Simulation summary

intermetallic MgAgAu6 [P-6m2] / r2SCAN / colour CIELAB (L*): 90 / colour CIELAB (a*): 1 / colour CIELAB (b*): 17 / colour CIELAB (C*): 17
strontium rhodium antimonide (SrRhSb2) [Cmcm] / r2SCAN+rVV10 / colour CIELAB (L*): 73 / colour CIELAB (a*): 0.00 / colour CIELAB (b*): 5 / colour CIELAB (C*): 5